Calculated properties

* TiMoN2 in Pmmn: HISS HISS-predicted energy gap 0.00 eV
* CsTbS2 in P63/mmc: HISS (remark: 4f levels left out) HISS-predicted energy gap 3.51 eV, theoretical difference between the lowest direct and fundamental band gaps (E_dir − E_g) in HISS 0.65 eV
* Ga4SnS4 in Pa-3: HISS HISS-predicted energy gap 3.13 eV, theoretical difference between the lowest direct and fundamental band gaps (E_dir − E_g) in HISS 0.00 eV
* Ga4GeS4 in Pa-3: HISS HISS-predicted energy gap 3.32 eV, theoretical difference between the lowest direct and fundamental band gaps (E_dir − E_g) in HISS 0.00 eV
* LiGaO2 in Pna21: HISS HISS-predicted energy gap 6.07 eV, theoretical difference between the lowest direct and fundamental band gaps (E_dir − E_g) in HISS 0.00 eV; vs lab value: band gap = 5.6 eV (orthorhombic)